Calculated properties

When tetragonal Ta<sub>2</sub>MoO<sub>6</sub> (P4<sub>2</sub>/mnm) is calculated with HSE06, on the structure from r2SCAN, of the electrons alone, at long wavelengths, the birefringence Δn is 1.072 and the refractive index n is 2.817.

We ran r2SCANh, of the electrons alone, at long wavelengths on monoclinic NaNbO<sub>2</sub>F<sub>2</sub> (P2<sub>1</sub>) and found that its birefringence Δn is 0.428 and its refractive index n is 1.781.

We ran r2SCAN, of the electrons alone, at long wavelengths on rhombohedral La<sub>3</sub>YGa<sub>4</sub>O<sub>12</sub> (R3c) and found that its birefringence Δn is 0.059 and its refractive index n is 2.130.

When tetragonal Mg<sub>2</sub>ZnN<sub>2</sub> (I4/mmm) is calculated with r2SCANh, of the electrons alone, at long wavelengths, the birefringence Δn is 0.305 and the refractive index n is 2.393.

When LiLuF4 (I41/a) is calculated with r2SCAN, of the electrons alone, at long wavelengths, the birefringence Δn is 0.028 and the refractive index n is 1.510. Experiment gives it a refractive index of 1.468 (scheelite, at 632.8 nm, in the basal plane, 300 K).

We ran r2SCANh, of the electrons alone, at long wavelengths on tetragonal Zn<sub>3</sub>Si<sub>2</sub>P<sub>6</sub>H<sub>4</sub> (I-42d) and found that its birefringence Δn is 0.043 and its refractive index n is 2.660.

When orthorhombic CaSiN<sub>2</sub> (Pna2<sub>1</sub>) is calculated with r2SCAN, of the electrons alone, at long wavelengths, the birefringence Δn is 0.021 and the refractive index n is 2.118.

When rhombohedral ZnIn<sub>3</sub>AsSe<sub>4</sub> (R3m) is calculated with r2SCAN, of the electrons alone, at long wavelengths, the birefringence Δn is 0.016 and the refractive index n is 2.608.

When NaSbS2 (R-3m) is calculated with r2SCAN, of the electrons alone, at long wavelengths, the birefringence Δn is 0.957 and the refractive index n is 2.955.

When monoclinic BaAl<sub>4</sub>Se<sub>7</sub> (Pc) is calculated with HSEsol, of the electrons alone, at long wavelengths, the birefringence Δn is 0.052 and the refractive index n is 2.314.

We ran r2SCAN, of the electrons alone, at long wavelengths on Sc2Sn3Te6 (C2/m) and found that its birefringence Δn is 0.448 and its refractive index n is 4.925.

We ran r2SCANh, of the electrons alone, at long wavelengths on triclinic HgTi<sub>2</sub>O<sub>5</sub> (P-1) and found that its birefringence Δn is 0.215 and its refractive index n is 2.247.

When hexagonal LuScO<sub>3</sub> (P6<sub>3</sub>cm) is calculated with PBE0, of the electrons alone, at long wavelengths, the birefringence Δn is 0.042 and the refractive index n is 1.937.

When tetragonal WO3 (P4/ncc) is calculated with r2SCAN+U, of the electrons alone, at long wavelengths, the birefringence Δn is 0.410 and the refractive index n is 2.367. When WO3 (P21/c) is measured, the size of the birefringence is 0.42 (single crystal, 298 K, maximum birefringence, modified Chaulnes method) and the refractive index is 2.5 (single crystal, 298 K, mean of principal indices, modified Chaulnes method).

When hexagonal NaSrP (P-62m) is calculated with r2SCAN, of the electrons alone, at long wavelengths, the birefringence Δn is 0.009 and the refractive index n is 2.590.

We ran HSE06, of the electrons alone, at long wavelengths on NaCl-type MgSe and found that its birefringence Δn is 0.000 and its refractive index n is 2.426. As measured, it has a refractive index of 2.48 (halite type, at 589 nm).

We ran HSE06, on the structure from r2SCAN, of the electrons alone, at long wavelengths on monoclinic Gd<sub>2</sub>W<sub>4</sub>O<sub>15</sub> (P2<sub>1</sub>/c) and found that its birefringence Δn is 0.049 and its refractive index n is 1.780.

When Hf2GeO6 (P42/mnm) is calculated with HSE06, of the electrons alone, at long wavelengths, the birefringence Δn is 0.110 and the refractive index n is 2.018.

We ran r2SCAN, of the electrons alone, at long wavelengths on hexagonal BaO (P6<sub>3</sub>/mmc) and found that its birefringence Δn is 0.016 and its refractive index n is 1.855. Experiment gives BaO (cubic, Fm-3m) a refractive index of 1.9841 (single crystal, at 589 nm, 298 K).

We ran PBE0, of the electrons alone, at long wavelengths on cubic BeCl<sub>2</sub> (I-43m) and found that its birefringence Δn is 0.000 and its refractive index n is 1.513. Measurements on BeCl2 (phase not stated) find a refractive index of 1.719 (293 K).

We ran r2SCAN, of the electrons alone, at long wavelengths on orthorhombic CdTi<sub>2</sub>O<sub>5</sub> (Cmcm) and found that its birefringence Δn is 0.076 and its refractive index n is 2.264.

When orthorhombic FeB<sub>4</sub>O<sub>7</sub> (Cmcm) is calculated with HSE06, on the structure from r2SCAN+U, of the electrons alone, at long wavelengths, the birefringence Δn is 0.038 and the refractive index n is 1.777.

When tetragonal ordered Ga<sub>0.625</sub>Al<sub>0.375</sub>As (P-4) is calculated with HSEsol, of the electrons alone, at long wavelengths, the birefringence Δn is 0.005 and the refractive index n is 3.117.

We ran r2SCAN, of the electrons alone, at long wavelengths on SmN (P63mc) and found that its birefringence Δn is 0.136 and its refractive index n is 2.602.

When monoclinic CsSbO<sub>3</sub> (C2/m) is calculated with PBE0, of the electrons alone, at long wavelengths, the birefringence Δn is 0.069 and the refractive index n is 1.799.

We ran r2SCAN, of the electrons alone, at long wavelengths on orthorhombic MgBeSiO<sub>4</sub> (Pnma) and found that its birefringence Δn is 0.017 and its refractive index n is 1.650.

When SiTeO4 (P21/m) is calculated with r2SCAN, of the electrons alone, at long wavelengths, the birefringence Δn is 0.245 and the refractive index n is 1.867.

When hexagonal BaTiO(BO<sub>3</sub>)F (P6<sub>3</sub>) is calculated with r2SCAN, of the electrons alone, at long wavelengths, the birefringence Δn is 0.048 and the refractive index n is 1.842.

When rhombohedral LiAgTiO<sub>3</sub> (R3c) is calculated with HSE06, of the electrons alone, at long wavelengths, the birefringence Δn is 0.159 and the refractive index n is 2.131.

We ran r2SCAN, of the electrons alone, at long wavelengths on tetragonal ordered Mg<sub>0.75</sub>Cd<sub>0.25</sub>Te (P-4m2) and found that its birefringence Δn is 0.015 and its refractive index n is 2.340.

We ran HSE06, on the structure from r2SCAN+U, of the electrons alone, at long wavelengths on rhombohedral NiSiO<sub>3</sub> (R-3) and found that its birefringence Δn is 0.056 and its refractive index n is 1.920.

When hexagonal Mg<sub>2</sub>Ti<sub>3</sub>O<sub>8</sub> (P6<sub>3</sub>mc) is calculated with r2SCANh, of the electrons alone, at long wavelengths, the birefringence Δn is 0.417 and the refractive index n is 2.079.